Formula & Symmetry & System & Theory & Remark & Result \\
\hline
Ti2RhSi2 & P4/mbm & - & PBEsol & - & ΔHf -0.96 eV per atom \\
Ga2GeTe & I-42d & - & LDA & - & ΔHf -0.18 eV per atom \\
SrCa5P3At3 & Cm & pressure: 6 GPa & PET-MAD-S 1.6+D3(BJ) (machine-learned potential) & - & V/N 27.3 Å^3/atom \\
H2HgNCl & Pmma & - & DD-r2SCANH & - & computed energy band gap 5.00 eV \\
α-Ti & - & -1% uniaxial strain parallel to [11-20] & LDA & without LO-TO splitting & highest-frequency Γ mode without LO–TO splitting 208 cm^-1 \\
GaSbSSe3 & P1 & - & r2SCAN & - & min. optical phonon freq. at Γ (imag. as negative) 46.88 cm^-1; average high-frequency dielectric constant 6.356; n_avg (long-wavelength limit, mean over directions) 2.521 \\
Co2HfSi2 & I4/mmm & pressure: 4 GPa & WC & - & DOS within ~0.2 eV of EF 0.486 states/eV per atom \\
ScZnRhO4 & Imma & +1.5% biaxial strain in the (100) plane, other dimensions held & GW (G₀W₀@PBE) & - & computed direct band gap 1.743 eV \\
TiCrRu6 & P4/mmm & - & rMS-RPBEl & - & V/N 13.6 Å^3/atom \\
Hf3SiO8 & I-42m & in the Hf3GeO8 lattice & r2SCAN & without LO-TO splitting & highest-frequency Γ mode without LO–TO splitting 834 cm^-1 \\
Hf2IrNi3 & R-3m & - & AM05 & - & DOS within ~0.2 eV of EF 0.775 states/eV per atom \\
VMn3Sn2C2 & P3m1 & in the VMn3Ga2C2 lattice & PBEsol & doubtful & computed energy band gap 0.00 eV \\
Sr2ThAg2S5 & C2/m & - & r2SCAN+D4 & - & ΔHf -1.76 eV per atom \\
BaSrCuZn & R3m & - & SevenNet-l3i5 (machine-learned potential) & - & min. optical phonon freq. at Γ (imag. as negative) 51.63 cm^-1 \\
K4STe & R-3m & on the lattice of Rb4STe & r2SCAN & - & nearest-neighbor distance averaged over all atoms 3.438 Å; average K-site bond length (10 nearest neighbors) 3.870 Å \\
AlGeO3 & P-31m & - & PET-MAD-S 1.6 (machine-learned potential) & - & bulk modulus K 134 GPa \\
TaNb2VN4 & Pmm2 & - & r2SCAN+SOC & - & V/N 10.3 Å^3/atom \\
K2CsOBr & P4/mmm & - & r2SCAN & - & electron effective mass m* 0.39 m_e \\
AgSnCl3 & P1 & - & WC & - & harmonic mean of the directional hole effective masses 1.374 m_e \\
YAuP2 & I-4m2 & in the YNiP2 lattice & HSE06 & - & computed energy band gap 0.00 eV \\
BeCd2Hg2Te5 & P1 & - & r2SCAN & - & ΔHf -0.38 eV per atom \\
VNbO5 & P4/nmm & - & PET-OMat-S+D3(BJ) (machine-learned potential) & - & V/N 13.8 Å^3/atom \\
In2Al2PAs3 & Cm & - & Hartree-Fock & - & computed direct band gap 7.114 eV \\
AgAuCd2Ga2Te6 & P1 & - & MACE-MPA-0 (machine-learned potential) & - & shear modulus (VRH average) 12.54 GPa; VRH-averaged elastic modulus E 33.81 GPa; maximum zone-centre vibrational frequency of the computational cell 191.7 cm^-1; AgCdGaTe3–AuCdGaTe3 mixing energy (Cm endmembers as reference) 0.750 meV atom⁻¹; Poisson's ratio (Hill) 0.348; longitudinal acoustic velocity (polycrystalline average) 3.006 km s⁻¹ \\